Calculated properties

Al as a dilute alloying solute in monoclinic Hf2NbC2 in #15 was studied in r²SCAN, where its enthalpy of solution of Al substituting for C equals 3.55 eV, its solution energy of Al on the C site at saturation equals 4.60 eV and its ΔV per Al-for-C substitution equals 12.7 Å^3.